Ba2Mn3Sb2O2(103) surface (I4/mmm), outermost layer half a layer of MnO, subsurface BaMn | r²SCAN | directionally averaged tensile surface stress 0.4 N/m
Y5PdAl4(105) surface (P4/mmm), outermost layer Y5PdAl4, subsurface Y5PdAl4 | r²SCAN | directionally averaged tensile surface stress 1.5 N/m
BaPtTaO6 (P312), (0001) surface, ending in half a plane of Ba over 3 O | r²SCAN | directionally averaged tensile surface stress -0.6 N/m
TiGe2(001) surface (Cmcm), outermost layer TiGe2, subsurface TiGe2 | r²SCAN | directionally averaged tensile surface stress 2.5 N/m
ZrGe(210) surface (Pnma), outermost layer Ge, subsurface Zr | r²SCAN | directionally averaged tensile surface stress 2.2 N/m
2H-BaNiO3(20-21) surface (P63/mmc), outermost layer half a layer of Ni, subsurface O | r²SCAN+U | directionally averaged tensile surface stress 1.0 N/m
Sc3FeC4(001) surface (Immm), outermost layer Sc, subsurface 2 C | r²SCAN | directionally averaged tensile surface stress 2.3 N/m
ErCoC2(100) surface (Amm2), outermost layer half a layer of Er, subsurface CoC2 | r²SCAN | directionally averaged tensile surface stress 0.8 N/m
MgPd5As (P4/mmm), (100) surface, ending in half a plane of MgPd2 over Pd3As | r²SCAN | directionally averaged tensile surface stress 1.0 N/m
YPdSi2(001) surface (Pnma), outermost layer Si, subsurface Y | r²SCAN | directionally averaged tensile surface stress 1.0 N/m
Ba3Ta4O12(110) surface (Im-3m), outermost layer half a layer of Ba2Ta2O2, subsurface 4 O | r²SCAN | directionally averaged tensile surface stress -1.4 N/m
NiBi(001) surface (Cmcm), outermost layer half a layer of NiBi, subsurface NiBi | r²SCAN | directionally averaged tensile surface stress 1.5 N/m
Eu2Os3B5(100) surface (C2), outermost layer Eu, subsurface B | r²SCAN | directionally averaged tensile surface stress 0.5 N/m
orthorhombic perovskite SrOsO3(010) surface, outermost layer half a layer of Os, subsurface O | r²SCAN | directionally averaged tensile surface stress -0.3 N/m
C14 Laves phase ScRe2(10-10) surface, outermost layer Sc2Re, subsurface 2 Re | r²SCAN | directionally averaged tensile surface stress 2.0 N/m
Nb3Al2N(100) surface (P4132), outermost layer Nb, subsurface Al | r²SCAN | directionally averaged tensile surface stress 1.7 N/m
Co2P (Pnma), (100) surface, ending in Co over Co, P, P, Co, Co and Co | r²SCAN | directionally averaged tensile surface stress -0.3 N/m
C12H10Dy2O16(100) surface (P-1), outermost layer H, subsurface H, HO (out of DyCHO3), O (out of HO), H (out of HO), O, DyCO2 (out of DyCHO3), H and 2 C | r²SCAN+rVV10 (remark: 4f levels left out) | directionally averaged tensile surface stress 0.4 N/m
Sr10Al4Si6O(001) surface (Immm), outermost layer 2 Sr, subsurface Sr | r²SCAN | directionally averaged tensile surface stress 1.0 N/m
FePSe (P21/c), (001) surface, ending in P over Se | r²SCAN | directionally averaged tensile surface stress -1.0 N/m
SrB6 (Pm-3m), (110) surface, ending in half a plane of SrB2 over 2 B | r²SCAN | directionally averaged tensile surface stress -0.9 N/m
NiPt3B2(20-1) surface (C2/m), outermost layer Pt, subsurface PtB | r²SCAN | directionally averaged tensile surface stress 2.4 N/m
Gd2Cu2In(201) surface (P4/mbm), outermost layer Cu, subsurface Gd | r²SCAN | directionally averaged tensile surface stress 0.9 N/m
Sr2CuMnO3S(102) surface (P4/nmm), outermost layer O, subsurface Mn (out of SrMnO), SrO (out of SrMnO) and Cu | r²SCAN | directionally averaged tensile surface stress 1.0 N/m
DyCr2Si2(001) surface (I4/mmm), outermost layer half a layer of Dy, subsurface Si | r²SCAN | directionally averaged tensile surface stress 0.8 N/m
Ba2O (P4/nmm), (100) surface, ending in half a plane of Ba2O over Ba2O | r²SCAN+rVV10 | directionally averaged tensile surface stress 0.6 N/m
ScMn2BC(112) surface (Cmcm), outermost layer Mn, subsurface B | r²SCAN | directionally averaged tensile surface stress 0.5 N/m
CaPtIn2(100) surface (Cmcm), outermost layer CaPtIn2, subsurface CaPtIn2 | r²SCAN | directionally averaged tensile surface stress 1.0 N/m
HoZrSb(101) surface (I4/mmm), outermost layer half a layer of Zr, subsurface Ho | r²SCAN+rVV10 | directionally averaged tensile surface stress 1.2 N/m
ordered Hg0.5Cd0.5S(100) surface (Pna21), outermost layer HgCdS2, subsurface HgCdS2 | r²SCAN+rVV10 | directionally averaged tensile surface stress 0.1 N/m
CuGa3As2Te2 (P-4m2), (001) surface, ending in half a plane of Cu over Te | r²SCAN+rVV10 | directionally averaged tensile surface stress -0.3 N/m
Pt5Al3(100) surface (Pbam), outermost layer Pt, subsurface Al | r²SCAN | directionally averaged tensile surface stress 0.9 N/m